Calculated properties

## Cd2Mg2SSe3 (#8)
PBEsol results
volume: 26 Å³ per atom

## CsHK2O8Se2 (#8)
MACE-MPA-0 (machine-learned potential) results
volume: 18 Å³ per atom

## Au3Sn2Sb2 (C2/m)
PBEsol results
volume: 24 Å³ per atom

## Sc3Zr (#187)
PET-OMAD-S (machine-learned potential) results
volume: 23 Å³ per atom

## Fe2Nb2O7 (C2/m)
PBEsol results
volume: 13 Å³ per atom

## O4SiTi (#88)
MACE-MPA-0+D3(BJ) (machine-learned potential) results
volume: 9 Å³ per atom

## NpPd2Si2 (#139)
r2SCAN results
remark: not the ground state
volume: 17 Å³ per atom

## ScAlGeSe (I-4m2)
TM results
volume: 20 Å³ per atom